[transition-state theory on optB88-vdW//r2SCAN+rVV10] Si0.5Ge0.5(100)-(2×1), with one H on each dimer atom, reaction Ge-H* + SiH3Cl → Ge-Cl* + SiH4, 1.22 nm² cell, gas at 10 Pa (remark: r2SCAN+rVV10 missed its lab check on sticking probabilities; one random arrangement of the alloy): lg(r_net / s⁻¹) per site, competing pathways excluded, T = 150 °C = -12.0, lg(r_net / s⁻¹) per site, competing pathways excluded, T = 250 °C = -9.4, lg(r_net / s⁻¹) per site, competing pathways excluded, T = 350 °C = -7.7, lg(r_net / s⁻¹) per site, competing pathways excluded, T = 450 °C = -6.4
[rev-vdW-DF2//r2SCAN+rVV10] amorphous Al2O3 with 7.2 OH per nm² on which Ru(chd)(CO)3 has adsorbed as Ru(chd)(CO)2* with release of CO, reaction Ru(chd)(CO)2* + H2 → RuH(CO)2(chd·H)* (and then RuC8H10O2 leaves to the gas), 1.11 nm² periodic slab model (remark: not checked against measurements; one patch of a glass that a learned potential made; the path runs on past a lower product; the slab has a lower form): energy of the adsorbed products relative to the separated reactants = 0.53 eV, reaction energy from the separated reactants to the separated products = 1.40 eV, byproduct desorption energy, E_des = 0.87 eV
[HSE06-D3(BJ)//r2SCAN+rVV10] H-terminated Si(110) (one H per top-layer Si atom), reaction Mo(CO)6 → Mo(CO)5* + CO, 1.25 nm² periodic slab model (remark: not checked against measurements): energy of the adsorbed products relative to the separated reactants = 0.25 eV, reaction energy from the separated reactants to the separated products = 0.38 eV, byproduct desorption energy, E_des = 0.13 eV
[transition-state theory on ωB97M-V//r2SCAN+rVV10] hydroxylated monoclinic HfO2(-111) surface with 2.3 terminal and 2.3 bridging OH groups per nm², reaction O-H* + RuCp2 → O-Ru(C5H5)* + CpH (RuCp2 = bis(cyclopentadienyl)ruthenium), supercell area 1.31 nm², p_gas = 10 Pa (remark: r2SCAN+rVV10 missed its lab check on sticking probabilities; an upper limit; the reference surface relaxed to a lower form): lg(r_net / s⁻¹) per site, competing pathways excluded, T = 150 °C = -17.0, lg(r_net / s⁻¹) per site, competing pathways excluded, T = 250 °C = -13.8, lg(r_net / s⁻¹) per site, competing pathways excluded, T = 350 °C = -11.6, lg(r_net / s⁻¹) per site, competing pathways excluded, T = 450 °C = -10.0
[rev-vdW-DF2//r2SCAN+rVV10] clean (110) facet of W, reaction WF6 → WF5* + F* at a full inhibitor layer of aniline (bound by aniline → C6H6N* + ½ H2; 2.7 per nm²), 1.48 nm² periodic slab model (remark: not checked against measurements; the inhibitors move aside, over an unknown barrier; the top may be a constrained point on the way into the layer): ETS relative to the separated reactants = -0.54 eV, shift of the transition-state energy by the inhibitor, inhibited less uninhibited surface, each at its best site = 1.04 eV
[RPBE//r2SCAN+rVV10] clean TiN(100) surface, reaction Co(CO)3(NO) → Co(CO)3* + NO*, 1.16 nm² periodic slab model (remark: not checked against measurements): E(adsorbed products) − E(separated reactants), with the surface annealed = -0.75 eV
[transition-state theory on r2SCAN+rVV10] clean (111) facet of Cu, reaction Mn(iPr-amd)2 → C16H33MnN4* + H* (by C-H scission; Mn(iPr-amd)2 = bis(N,N'-diisopropylacetamidinato)manganese), supercell area 1.48 nm², p_gas = 10 Pa (remark: this method missed its lab check on sticking probabilities; assumes that the H is carried off; crowded by its periodic images; the adsorbed molecule has a nearly broken bond; with estimated vibrations): lg(r_net / s⁻¹) per site, competing pathways excluded, T = 150 °C = 3.1, lg(r_net / s⁻¹) per site, competing pathways excluded, T = 250 °C = 4.1, lg(r_net / s⁻¹) per site, competing pathways excluded, T = 350 °C = 4.1, lg(r_net / s⁻¹) per site, competing pathways excluded, T = 450 °C = 4.0
[rev-vdW-DF2//r2SCAN+rVV10] wz-CoO(0001) with 5.7 bridging OH nm⁻², as a model of the native oxide on cobalt, reaction [C2H5O]* + Ru(tmm)(CO)3 → [C2H5O]Ru(tmm)(CO)2* + CO (Ru(tmm)(CO)3 = tricarbonyl(trimethylenemethane)ruthenium) at a full inhibitor layer of ethanol (bound by EtOH + OH* → C2H5O* + H2O; 5.7 per nm²), 1.40 nm² periodic slab model (remark: not checked against measurements; from a constrained structure, not a true saddle; this method nearly closes the oxide's gap): ETS relative to the separated reactants = 4.27 eV, activation barrier from the adsorbed state = 4.58 eV
[rev-vdW-DF2//r2SCAN+rVV10] a-Si3N4 with an areal density of 4.3 per nm² for NH2 and 4.3 per nm² for NH, reaction [C2H4S2]H* + Ru(EtCp)2 → [C2H4S2]Ru(EtCp)* + EtCpH (Ru(EtCp)2 = bis(ethylcyclopentadienyl)ruthenium) at a full inhibitor layer of 1,2-ethanedithiol (bound by ethanedithiol + NH2* → C2H5S2* + NH3; 3.4 per nm²), 1.16 nm² periodic slab model (remark: not checked against measurements; crowded by its periodic images; its edge-sharing tetrahedra may be unusually reactive; one patch of a glass that a learned potential made; the reference layer relaxed to a lower form; the slab has a lower form): activation barrier from the adsorbed state = 1.64 eV
[transition-state theory on r2SCAN+rVV10] amorphous SiO2 surface bearing 4.1 OH groups per nm², reaction O-[C3H9Si]* + Mo(MeCp)(CO)2(NO) → O-Mo(CO)2(NO)* + [C3H9Si]MeCp (Mo(MeCp)(CO)2(NO) = dicarbonyl(methylcyclopentadienyl)(nitrosyl)molybdenum) at a full inhibitor layer of (dimethylamino)trimethylsilane (bound by SiMe3(NMe2) + H* → SiC3H9* + C2H7N; 2.8 per nm²), supercell area 1.45 nm², p_gas = 10 Pa (remark: not checked against measurements; from a constrained structure, not a true saddle; one patch of a glass that a learned potential made; the final products' energy is unknown; the slab has a lower form; with estimated vibrations): lg(r_net / s⁻¹) per site, competing pathways excluded, T = 150 °C = -44.6, lg(r_net / s⁻¹) per site, competing pathways excluded, T = 250 °C = -36.3, lg(r_net / s⁻¹) per site, competing pathways excluded, T = 350 °C = -30.6
[optB88-vdW//r2SCAN+rVV10] amorphous WO3 with 4.1 OH per nm² (a model of tungsten's native oxide), carrying the product of MoO2(acac)2 → MoO2(acac)* + acac*, reaction MoO2(acac)* + H2 → MoHO2* + Hacac, 1.46 nm² periodic slab model (remark: not checked against measurements; one patch of a glass that a learned potential made; the precursor's own reaction is doubtful): activation barrier from the adsorbed state = 1.18 eV, ETS relative to the separated reactants = 1.07 eV, energy of the adsorbed products relative to the separated reactants = 0.95 eV
[r2SCAN+rVV10] hydroxylated monoclinic ZrO2(-111) slab with 4.5 bridging OH groups per square nanometre, bearing the O-H* + MoOCl4 → O-MoOCl3* + HCl product, H2 adsorbed, 1.33 nm² periodic slab model (remark: not checked against measurements): adsorption energy of the intact molecule, negative when bound = -0.19 eV
[r2SCAN+rVV10] amorphous MoO3 with 4.1 OH/nm² (model of the native oxide on Mo), reaction Ru(tmm)(CO)3 → Ru(tmm)(CO)2* + CO (Ru(tmm)(CO)3 = tricarbonyl(trimethylenemethane)ruthenium) at a full inhibitor layer of ethanol (bound by EtOH + OH* → C2H5O* + H2O; 3.4 per nm²), less one molecule per cell,, 1.46 nm² periodic slab model (remark: not checked against measurements; one patch of a glass that a learned potential made): energy of the adsorbed products relative to the separated reactants = 0.62 eV, reaction energy from the separated reactants to the separated products = 0.80 eV
[transition-state theory on rev-vdW-DF2//r2SCAN+rVV10 (no better than guessing on published processes)] bare Mo(110) versus aminated monoclinic HfO2(001), with 3.8 bridging NH2 and 3.8 bridging OH per nm², initial uptake of MoF6 with no inhibitor, precursor at 10 Pa (remark: this method missed its lab check on sticking probabilities; first steps on ideal surfaces, not a film's selectivity; the limits are for a further step that takes 1 s or no time; the slab has a lower form; this approach missed its lab check on selectivity; uptake on Mo(110) may be too high): lower limit of log10 of the uptake rate on Mo(110) over that on nitrided HfO2 (250 °C) = 0.2, lower limit of log10 of the uptake rate on Mo(110) over that on nitrided HfO2 (400 °C) = 0.9, lower limit of log10 of the uptake rate on Mo(110) over that on nitrided HfO2 (550 °C) = 1.6, upper limit of log10 of the uptake rate on Mo(110) over that on nitrided HfO2 (250 °C) = 2.0, upper limit of log10 of the uptake rate on Mo(110) over that on nitrided HfO2 (400 °C) = 3.5, upper limit of log10 of the uptake rate on Mo(110) over that on nitrided HfO2 (550 °C) = 3.6
[transition-state theory on optB88-vdW//r2SCAN+rVV10] disordered RuO2 layer on Ru(0001), with 3.8 OH per nm² (a model of ruthenium's native oxide), carrying the product of MoCl5 → MoCl4* + Cl*, reaction MoCl4* + H2 → MoHCl3* + HCl, 1.57 nm² cell, gas at 10 Pa (remark: not checked against measurements; its electronic state is in doubt; one patch of a glass that a learned potential made; the precursor's own reaction is doubtful): Arrhenius activation energy of the gaseous product's desorption step, 250 °C = 0.76 eV, log10 k in s⁻¹ for the product desorption step at 250 °C = 8.8
[r2SCAN+rVV10] bare Mo(110), H2O adsorbed on a full inhibitor layer of pyridine (bound by pyridine → C5H4N* + ½ H2; 4.6 per nm²), 1.54 nm² cell: nearest-neighbor distance from the molecule's H to surface C = 2.21 Å, net Bader charge of the adsorbed molecule = -0.04 e